DFT results

## Y3NiCd2 (P-3m1), on the lattice of Y3PtCd2
rev-vdW-DF2 results
calculated E_gap: 0.00 eV